Computed values

Compound	Symmetry	Case	Method	Remark	Surface energy [J/m²]
(100)-oriented CuSn4 surface	No. 125	t_film = 6.3 Å	HSE06	doubtful: it includes the strain energy of another functional's geometry	0.3
HfTe	P-6m2	(11-20) surface, 5.5 Å film	HSEsol	doubtful: it includes the strain energy of another functional's geometry	1.1
(10-10)-oriented MoCo2 surface	No. 194	t_film = 12.0 Å	EAM (force field)	-	2.2
Na2LiPSe4	I-4	(100) surface, 7.1 Å film	AM05	doubtful: it includes the strain energy of another functional's geometry	0.2
(010)-oriented TaNb2Mo3 surface	No. 38	t_film = 8.0 Å	PET-OMAD-S (machine-learned potential)	-	3.2
(100)-oriented Sc2ZnAl2 surface	No. 127	t_film = 9.8 Å	HSE06	doubtful: it includes the strain energy of another functional's geometry	1.6
LaTaGe	P4/nmm	(100) surface, 10.1 Å film	HSEsol	doubtful: it includes the strain energy of another functional's geometry	1.7
NbRu6Al5	Immm	(001) surface, 6.4 Å film	SG4	doubtful: it includes the strain energy of another functional's geometry	2.6
Rb2PdSe2	Immm	(100) surface, 5.7 Å film	LDA	doubtful: it includes the strain energy of another functional's geometry	0.8
Cs2Y2S3Te	P3m1	(11-20) surface, 8.3 Å film	PBEsol	-	0.5
(11-20)-oriented In4GaTe3Se2 surface	No. 166	t_film = 8.4 Å	HSE06	doubtful: it includes the strain energy of another functional's geometry	0.2
(010)-oriented V3Cr surface	No. 71	t_film = 4.1 Å	vdW-DF-cx	doubtful: it includes the strain energy of another functional's geometry	3.2
(110)-oriented Sc3Ir2Cu surface	No. 123	t_film = 8.9 Å	LDA	doubtful: it includes the strain energy of another functional's geometry	2.0
(100)-oriented SrCuGaSi2 surface	No. 119	t_film = 6.4 Å	PBEsol	-	0.9
(11-20)-oriented In4P2AsSb surface	No. 156	t_film = 8.6 Å	r2SCAN	-	0.5
(11-20)-oriented Au2AgCuIn surface	No. 160	t_film = 8.9 Å	optPBE-vdW	doubtful: it includes the strain energy of another functional's geometry	0.6